DFT results

| Formula | Space group | Case | Method | Substitution energy [eV] |
|---|---|---|---|---|
| TiRh₄Zn₂Al | P4/mmm | vanadium incorporated on the titanium sublattice, on 1 of 4 sublattice sites | PET-OMat-S (machine-learned potential) | 1.28 |